Al6Se7 (space group P21/m), fixed In6Se7 cell by GGA-PBEsol → hole mass (harmonic mean over directions) 0.729 m_e
Sn3HfO8 (space group C222), (001) plane strained biaxially by -2.25% by r²SCAN (remark: doubtful) → hole mass (harmonic mean over directions) 2.328 m_e
Hf2ZrSiO8 (space group P-4m2), on the lattice of Hf2ZrTiO8 by GGA-PBE (remark: doubtful) → hole mass (harmonic mean over directions) 2.421 m_e
SnPbSc2O6 (space group R3) by GGA-PBE → hole mass (harmonic mean over directions) 2.915 m_e
CsSrBr3 (space group Pnma) by GGA-PBEsol → hole mass (harmonic mean over directions) 1.192 m_e
TiCs2Ge3O9 (space group P63/m) by GGA-PBE → hole mass (harmonic mean over directions) 3.621 m_e
ordered Mg0.5Zn0.5O (space group Pmc21), +1.6% [100] uniaxial strain by DFT-LDA → hole mass (harmonic mean over directions) 1.030 m_e, energy relative to the unstrained cell 1.133 meV/atom, uniaxial stress, positive in tension 1.959 GPa
ordered AlAs0.5Sb0.5 (space group P-4m2), (001) biaxial strain, ε∥ = +3%, ε⊥ = 0 by revPBE → hole mass (harmonic mean over directions) 0.128 m_e, energy relative to the unstrained cell 17.94 meV/atom, mean in-plane stress, positive in tension 3.291 GPa